Computed values

Cu2CdSnTe3S [Cm] by Boltzmann equation in r2SCAN+rVV10 -> relative coherence contribution to the lattice thermal conductivity at 300 K (BTE, r2SCAN) 1.81 %, max-to-min anisotropy ratio of the phonon thermal conductivity at 300 K from r²SCAN BTE calculations 1.33, lowest directional κ_L at 300 K (r2SCAN, phonon BTE) 3.29 W/m·K, r2SCAN+vdW average phonon linewidth-to-frequency ratio at 300 K 2.1 %, orientation-averaged phonon thermal conductivity at 300 K from r²SCAN Boltzmann transport calculations 3.92 W/m·K
SrGeTeO6 [P312] by Boltzmann equation in r2SCAN -> relative coherence contribution to the lattice thermal conductivity at 300 K (BTE, r2SCAN) 2.02 %, max-to-min anisotropy ratio of the phonon thermal conductivity at 300 K from r²SCAN BTE calculations 2.16, minimum over directions of the r2SCAN lattice thermal conductivity (LTC) at 300 K 5.68 W/m·K, mean relative spectral width of the phonon modes at 300 K from Boltzmann transport theory at the r²SCAN level 1.07 %, orientation-averaged phonon thermal conductivity at 300 K from r²SCAN Boltzmann transport calculations 10.09 W/m·K
CuZn2GaTe4 [I-42m] by Boltzmann equation in r2SCAN -> relative coherence contribution to the lattice thermal conductivity at 300 K (BTE, r2SCAN) 1.08 %, max-to-min anisotropy ratio of the phonon thermal conductivity at 300 K from r²SCAN BTE calculations 1.01, lowest directional κ_L at 300 K (r2SCAN, phonon BTE) 12.10 W/m·K, mean relative spectral width of the phonon modes at 300 K from Boltzmann transport theory at the r²SCAN level 1.00 %, orientation-averaged phonon thermal conductivity at 300 K from r²SCAN Boltzmann transport calculations 12.17 W/m·K
wurtzite-stannite Cu2MgSiS4 by Boltzmann equation in r2SCAN -> relative coherence contribution to the lattice thermal conductivity at 300 K (BTE, r2SCAN) 3.71 %, max-to-min anisotropy ratio of the phonon thermal conductivity at 300 K from r²SCAN BTE calculations 1.31, lowest directional κ_L at 300 K (r2SCAN, phonon BTE) 4.09 W/m·K, mean relative spectral width of the phonon modes at 300 K from Boltzmann transport theory at the r²SCAN level 2.70 %, average κ_L (r2SCAN, 300 K) 4.79 W/m·K